First-principles data

compound, symmetry, method, remark, energy of formation [eV/atom]
SnCSi6, R3m, PBEsol, -, 0.3
monoclinic NbW2VSi5, "Cm, #8", PBEsol, -, -0.4
ZrNb2MoN4, P3m1, LDA, doubtful: it includes the strain energy of another functional's geometry, -1.3
tetragonal Pt2CuAl, "I-4m2, #119", PBEsol, -, -0.6
monoclinic MgSnC2N4, "C2/m, #12", PET-OMAD-S (machine-learned potential), -, -0.2
trigonal MgZnSe2, "P3m1, #156", LAK, doubtful: it includes the strain energy of another functional's geometry, -1.1
trigonal CsRbI2, "P-3m1, #164", PBEsol, -, -1.6
monoclinic PdRuSi2, "P2_1/m, #11", PBE, -, -0.6
tetragonal Sc2Se2Te, "I-4m2, #119", RPBE, -, -1.3
triclinic FeNi2As2O9, "P1, #1", PBE+U, -, -1.4
monoclinic ZrTiS4, "P2_1/m, #11", r²SCAN, doubtful: it includes the strain energy of another functional's geometry, -1.5
YScInN3, P3m1, PET-OMat-S (machine-learned potential), -, -1.1